Computed values

| formula | space group | system | method | remark | result |
|---|---|---|---|---|---|
| NiBe₃ | Immm | spin-orbit: if heavy | linear response in r2SCAN | - | λ_ep 0.33 |
| Co₇Si₆O₁₂Cl₁₄ | P3̄ | temperature: 300 | Boltzmann equation in r2SCAN+U+rVV10 | - | frequency-normalised mean phonon broadening at 300 K in r2SCAN+U with van der Waals interactions 2.5 %; proportion of κ_lat due to intermode phonon tunnelling at 300 K (Boltzmann transport, r²SCAN+U) 13.71 % |
| LiBaYSe3 | Cmcm | - | r2SCAN+rVV10 | - | formation energy from the elements -2.13 eV atom⁻¹ |
| (011̄2)-oriented SrAl₂Ge₂ surface | P3̄m1 | - | r2SCAN+rVV10 | - | work function φ 2.87 eV |
| (015)-oriented HfTa₂ReOsB₂ surface | Amm2 | - | r2SCAN | - | E_surf 3.26 J m⁻² |
| trifluorosulfonium tetrafluoroborate ((SF₃)(BF₄)) | I222 | (301) surface plane | r2SCAN+rVV10 | - | E_surf 0.07 J m⁻² |
| Ti6MnFe14Si7 | R3 | - | r2SCAN+DMFT at 600 K with a fixed double counting | - | sensitivity of the electrical resistivity to a factor-of-ten decrease in the assumed scattering rate 24 %; paramagnetic DMFT electronic thermal conductivity at 600 K 0.5 W m⁻¹ K⁻¹ |
| beryllium phosphorus nitride (BeP₂N₄) | R3̄ | - | r2SCAN | - | volume per atom 9.3 Å^3/atom |
| NiOsTe4 | P21/c | - | r2SCAN | - | max. atomic moment 0.98 μB; μ_0M 0.00 T; magnitude of the spin polarisation of the Fermi-level density of states 0.00 %; energy change from FM to the most stable non-FM ordering -67.7 meV per magnetic atom |
| La₃AlPo₆ | Cmc2₁ | - | HSE06 | - | calculated energy band gap 1.46 eV |
| BaBi₂O₆ | P3̄1m | - | PBEsol, with the gap widened to HSE06's | - | high-frequency dielectric constant with the band gap corrected to the HSE06 value 3.8; static dielectric constant with the band gap corrected to the HSE06 value 12.1 |
| half-Heusler yttrium palladium bismuthide | F4̄3m | - | r2SCAN | - | formation energy from the elements -1.05 eV atom⁻¹ |
| Zn₂InSbO₆ | R3 | - | HSE06 | - | net magnetic moment μ 0.00 Bohr magnetons per atom |
| Ba₂MgTe₃ | Pnma | temperature: 300 | Boltzmann equation in PET-MAD, on a structure that the potential relaxed and DFT didn't | - | relative weight of the Wigner coherence term in κ_lat at 300 K (BTE with an ML interatomic potential) 12.08 %; 4ph share of the total scattering rate of heat-carrying phonons at 300 K (phonon BTE with an ML potential) 10.7 %; mean free path above which phonons carry half of the heat at 300 K (Boltzmann transport, machine-learned potential) 15.2 nm; lattice thermal conductivity κ_a at 300 K (Boltzmann transport, ML potential) 1.02 W m⁻¹ K⁻¹; bb component of the lattice thermal conductivity tensor at 300 K (BTE with MLIP force constants) 1.48 W m⁻¹ K⁻¹; κ_L along c at 300 K (MLIP-BTE) 0.78 W m⁻¹ K⁻¹ |
| NaMgSb | P4/nmm | temperature: 900, bands: hse06, carriers: holes, doping: 19 | strained cells' stresses (r2SCAN+rVV10) | - | P-wave modulus (AMSET input) 55 GPa |
| lithium niobite (LiNbO₂) | R3m | - | r2SCAN | - | bulk modulus B_0 162 GPa |
| TiV2O6 | P42/mnm | - | r2SCAN | - | formation energy from the elements -2.83 eV atom⁻¹ |
| Rb₂BiSbF₈ | P2₁ | - | r2SCAN, at 0 K, by one route | - | spontaneous polarization 46.5 μC cm⁻² |
| MgNi₃O₄ | P4/mmm | - | HSE06 | without scattering by spins | phonon thermal conductivity along a at 300 K from the BTE with HSE06 force constants 36.37 W m⁻¹ K⁻¹; b-axis lattice thermal conductivity at 300 K (HSE06, phonon BTE) 36.37 W m⁻¹ K⁻¹; BTE-predicted c-direction phonon thermal conductivity κ_ph at 300 K in HSE06 28.94 W m⁻¹ K⁻¹; average isotopically pure lattice thermal conductivity at 300 K (BTE, HSE06) 34.89 W m⁻¹ K⁻¹; κ_L along the highest-κ_L direction (BTE, HSE06, 300 K) 36.37 W m⁻¹ K⁻¹ |
| LiSr₂AlBi₂H₂ | P4̄m2 | - | HSE06 | - | formation energy from the elements -0.65 eV atom⁻¹ |
| (011)-oriented Zn₄Sb₂Te₃ surface | P222₁ | - | r2SCAN+rVV10 | may be polar | E_surf 0.49 J m⁻² |
| InTe3 | Im-3m | - | G₀W₀@r2SCAN | - | G0W0 electron lifetime at 2 eV 6.2 fs; G0W0 electron inelastic scattering length at 2 eV 6.9 nm; G0W0 electron inelastic scattering length at 5 eV 2.3 nm; quasihole lifetime at 2 eV from one-shot GW 7.7 fs; hot-hole inelastic mean free path λ_h at 2 eV from one-shot GW 6.1 nm |
| ZrSnGe₂Se₆ | P312 | - | r2SCAN+rVV10 | - | net magnetic moment μ 0.00 Bohr magnetons per atom |
| SrBiFeTiO₆ | Pc | - | r2SCAN | - | net magnetic moment μ 0.00 Bohr magnetons per atom |
| AgCuZnGaS₄ | I4̄ | - | r2SCAN+rVV10, for the best-conducting or the mean polarisation | - | ħω_p of the lowest plasmon (most conductive polarisation or polarisation average) 1.48 eV |
| Ti₃Ge | I4̄ | - | r2SCAN | - | volume per atom 16.7 Å^3/atom |
| CuInTeS | I2₁2₁2₁ | - | r2SCAN+rVV10 | - | formation energy from the elements -0.44 eV atom⁻¹ |
| SbBr₄ | P4̄3m | - | r2SCAN+rVV10 | - | volumetric mass density 4.32 g/cc; energy relative to the most stable decomposition products 111 meV per atom; atomization energy per atom 2.16 eV atom⁻¹; Fermi-level density of states 0.50 per eV per atom |
| Y₂ZrNb₂B₁₀ | P6mm | - | r2SCAN | - | volume per atom 10.4 Å^3/atom |
| Ti₄NbCN₄ | R3m | - | PBEsol | - | G-modulus 194 GPa; Young modulus 480 GPa |
| TaPt2 | Cmcm | - | r2SCAN | - | α²F-weighted log-average phonon energy from r2SCAN 9.6 meV; London magnetic penetration depth of the defect-free crystal from r2SCAN 54 nm; intrinsic coherence length ξ_0 from r²SCAN 2550 nm; product λ⟨ω²⟩ of EPC constant and mean square phonon frequency 58 meV² |
| Ti3Ir2ZnC | Fd-3m | - | PBEsol | - | formation energy from the elements -0.69 eV atom⁻¹ |